| Crystal | Space group | Functional | Bulk N(E_F) [states/(eV atom)] |
|---|---|---|---|
| cubic AlOs | Pm-3m, #221 | PBEsol on rescaled r2SCAN geometries | 0.643 |
| Ti | P63/mmc | PBEsol on rescaled r2SCAN geometries | 0.924 |